When AlCoLiNb (F4̄3m) (-1.6% uniaxial strain along [110]) is calculated with HSE06+BSE, the median optical transition energy E_med is 2.605 eV.
When Cu₂HfZn (P4/mmm) is calculated with DFT (r2SCAN), the theoretical density is 10.61 g/cm3, the ⟨d_NN⟩ is 2.606 angstrom, the a-axis length is 3.008 angstrom, the lattice constant c is 6.414 angstrom and the mean Hf-site bond distance (CN = 12) is 2.866 angstrom.
We ran hybrid DFT (HSE06) on Cu₂NiSn (P4/mmm) (-4.5% uniaxial strain along [110], other dimensions held) and found that its density of electronic states g(E) within roughly 0.2 eV on either side of the Fermi level is 0.284 states/eV per atom, its ⟨v_F⟩ is 10.30 10⁵ m/s, its strain energy per atom is 24.38 meV/atom and its uniaxial stress σ (positive in tension) is -14.08 GPa.
When Ni₂Pt₇ (P3̄1m) (spins ferromagnetic) is calculated with DFT (PBEsol), the density of electronic states g(E) within roughly 0.4 eV on either side of the Fermi level is 1.452 states/eV per atom, the spin polarization around the Fermi energy is -28.79 % and the largest local spin magnetic moment μ_spin is 0.835 Bohr magnetons.
When Al₃GaS₄Te₂ (Cm) is calculated with DFT (r2SCAN), the mean atomic volume is 25.8 Å3/atom.
When In₃Rh₂Ru (I4/mmm) (+2.25% biaxial strain in the (001) plane) is calculated with r²SCAN+rVV10, the calculated E_gap is 0.00 eV.
We ran vdW-DF2 on Sr3NiO (Pm-3m) and found that its calculated E_gap is 0.00 eV.
When Cd₇MgS₄Se₄ (P3m1) is calculated with PET-OMat-S (machine-learned potential), the mean atomic volume is 27.6 Å3/atom.
We ran DFT (PBEsol) on AlAsInP (Pmm2) and found that its direction-averaged hole mass m_h (harmonic mean) is 0.180 m0.
We ran PET-OMat-S (machine-learned potential) on Mg₃Ni (Pm3̄m) and found that its lowest ω_opt(Γ) (< 0 if imaginary) is 122.2 cm^-1.
When C₂GeSc₃ (P6₃/mmc) (-2.25% biaxial strain in the (11-20) plane) is calculated with DFT (r2SCAN), the density of electronic states g(E) within roughly 0.4 eV on either side of the Fermi level is 0.579 states/eV per atom, the strain energy per atom is 7.389 meV/atom and the average in-plane normal stress (+ tensile, − compressive) is -3.850 GPa.
When Pb₅Se₆ (C2/m) is calculated with hybrid DFT (HSE06) (remark: doubtful: it includes the strain energy of another functional's geometry), the formation energy is -0.43 eV/atom.
We ran MACE-MPA-0 (machine-learned potential) on Ta4Pd (Fmmm) and found that its bulk elastic modulus is 199 GPa.
We ran DFT (r2SCAN) on AsBiHg₃Na₂Rb (P3m1) and found that its formation energy is -0.23 eV/atom.
When Ag₂BaCaF₂Te₂ (P4mm) is calculated with hybrid DFT (HSE06), the calculated minimum vertical band gap is 2.181 eV.
We ran r²SCAN+D3(BJ) on GeMg₂O₄ (Fd3̄m) (at 5 GPa) and found that its conduction-band effective mass is 0.36 m0.